Simulation summary

Crystal, Symmetry, Case, Theory, Result
MgVN2, R-3m, -, PBEsol, cell volume per atom 9 Å³ per atom
RbCdSbCl6, P312, -, HSE06+BSE, binding energy E_bind of the lowest momentum-direct exciton 1.046 eV; spectral position of the lowest-energy bright exciton 3.351 eV; real part of the complex refractive index at 589 nm with excitonic effects 2.079
HfNb11, C2/m, -, r2SCAN+SOC, N(E) within ~0.4 eV of E_F 1.367 states/eV per atom
NaAlSi, P4/nmm, "(100) surface plane, 12.3 Å thin film", r2SCAN+D3(BJ), CBM depth below vacuum 3.3 eV